First-principles data

We ran transition-state theory on rev-vdW-DF2 with r²SCAN+rVV10's prefactor on an isolated In adatom on H-terminated Ge(100)-(2×1) (one H per dimer atom) (remark: the same calculation in r2SCAN+rVV10 missed its lab check on barriers) and found that its rate per path of hopping in the second easiest direction (25 °C) is 300000 s⁻¹, its rate per path of hopping in the second easiest direction (100 °C) is 5.9e+06 s⁻¹, its rate per path of hopping in the second easiest direction (250 °C) is 1.8e+08 s⁻¹ and its rate per path of hopping in the second easiest direction (400 °C) is 1.1e+09 s⁻¹.

When a single adatom of Cr at a step of type A (square microfacet) on Ru(0001) is calculated with r²SCAN+rVV10 (remark: functionals disagree on its spin; the slab's magnetism may be an artefact), the energy at the step's foot relative to the terrace is -0.951 eV.

We ran LAK on r²SCAN geometries on a Ga atom (bonded to 5 O; 3.92 Å from the defect) at an O vacancy (charge +2; the missing O was bonded to 1 In and 2 Zn; nearest metals Zn at 2.0 Å, In at 2.0 Å, Zn at 2.1 Å, Ga at 3.5 Å and In at 3.7 Å) in a-InGaZnO (In:Ga:Zn = 1:2:1) (remark: such values missed their lab check; a learned potential made the glass; includes a lasting rearrangement of the glass) and found that its quadrupole coupling C_Q of ⁷¹Ga is -12.5 MHz.

When the reaction H2O(g) → O(surface) + H2(g) on initially unpassivated gold (111) surface with oxygen adsorbed to an areal density of 20.6 atoms/nm² (0.87 nm² supercell) is calculated with r²SCAN+rVV10 (remark: this method missed its lab check; a rebuilt layer, which a real surface needn't reach), the mean reaction energy (from zero up to this coverage) is 2.31 eV.

When an O atom (bonded to 1 In, 1 Ga and 1 Zn; 2.90 Å from the defect) at an O vacancy holding one H (charge +1; as H on metal; the missing O was bonded to 4 In; nearest metals In at 2.1 Å, In at 2.2 Å, In at 2.6 Å, In at 2.6 Å and In at 3.7 Å) in a-InGaZnO (In:Ga:Zn = 3:1:1) is calculated with DFT-r2SCAN (remark: such values missed their lab check; a learned potential made the glass), the quadrupole coupling C_Q of ¹⁷O is 4.51 MHz and the field-gradient asymmetry η is 0.79.

When Co on In's site in ZnInGaO4 (R3m) is calculated with DFT-r2SCAN, the unpaired electrons (charge +1) is 1, the unpaired electrons (charge 0) is 0.0, the unpaired electrons (charge -1) is 3, the local moment on the Co atom (charge +1, in its PAW sphere) is 1.04 μB and the local moment on the Co atom (charge -1, in its PAW sphere) is 2.70 μB.

When an In atom (bonded to 4 O at 2.03 to 2.22 Å; 2.9 Å from the defect's centre; 5.7 Å into the amorphous InGaZnO4 from the other interface) at an O vacancy with added Cl (charge +1; 6.4 Å into the amorphous InGaZnO4 from the interface) in a stack of a-SiO₂/a-InGaZnO₄ stack (model 2) is calculated with PBEsol ΔSCF on HSE06 geometries (remark: atoms' shifts narrowly missed their lab check; one small model of the interface; includes a wider rearrangement of the stack), the core-level In 3d binding-energy shift (relative to the same atom without the defect) is -0.13 eV, the initial-state part of the In 3d shift (relative to the same atom without the defect) is -0.10 eV and the final-state (screening) part of the In 3d shift (relative to the same atom without the defect) is -0.03 eV.

We ran binary-encounter-Bethe (BEB) theory on G0W0 levels//ωB97X-D3(BJ) on gaseous AlH(tBu) (name: (tert-butyl)hydridoaluminium) (remark: not checked against measurements) and found that its electron-impact ionization rate coefficient (Maxwellian electrons, kT = 2 eV) is 8.4e-16 m³/s, its electron-impact ionization rate coefficient (Maxwellian electrons, kT = 3 eV) is 5.1e-15 m³/s, its electron-impact ionization rate coefficient (Maxwellian electrons, kT = 5 eV) is 2.8e-14 m³/s and its electron-impact ionization rate coefficient (Maxwellian electrons, kT = 10 eV) is 1.3e-13 m³/s.

We ran PBEsol at r²SCAN's lattice on the Te_{Sb}-Si_{Sb} complex in zincblende gallium antimonide (Cs geometry, charge q = 0) and found that its mean distance from Si to 4 Ga neighbours (for the defect's Si, 64-site cell, one k-point) is 2.429 Å.

We ran r²SCAN ΔSCF on r²SCAN+rVV10 geometries on an O atom (in C4FeO4; bonded to C; O-C 1.14 Å; one of 2 alike) of the adsorbed product of the step Fe(CO)5 → Fe(CO)4* + CO on α-cristobalite SiO₂(101) slab with single (Q3) silanols at a coverage of 4.9 nm⁻² (0.61 nm⁻² coverage) (remark: its lab check passed, but had no case like this; the product may have lower forms; less sure, as electrons probably drifted into a level that the hole pulls down) and found that its core-level O 1s binding energy (from the vacuum level of the adsorbate-free surface, calibrated to one measured line) is 539.21 eV, its core-level O 1s binding-energy shift (relative to the substrate's own line) is 1.24 eV and its final-state (screening) part of the O 1s shift (relative to the substrate's own line) is -0.51 eV.

We ran transition-state theory on PBEsol with r²SCAN+rVV10's prefactor on a single Ga adatom on Ag(111) (remark: the same calculation in r2SCAN+rVV10 missed its lab check on barriers; only a scale, as the barrier is under 3 kT) and found that its rate per path of hopping in the easiest direction (25 °C) is 1.1e+11 s⁻¹, its rate per path of hopping in the easiest direction (100 °C) is 1.8e+11 s⁻¹, its rate per path of hopping in the easiest direction (250 °C) is 3.2e+11 s⁻¹ and its rate per path of hopping in the easiest direction (400 °C) is 4.4e+11 s⁻¹.

We ran LAK + Landauer transport on Ag at a symmetric tilt GB (Σ11, GB plane (113), rotation axis [11̄0]) in Mo (bcc) (taking the place of molybdenum atoms, 1.01 solute atoms per square nanometre) (remark: the same calculation in r2SCAN missed its lab check on pure metals' clean boundaries; may not be converged) and found that its specific resistance added to the clean boundary's is 0.020 fΩ m², its specific resistance is 0.930 fΩ m², its mean electron reflection probability is 52.2 % and its Landauer conductance per area is 0.5615 ×10¹⁵ S/m².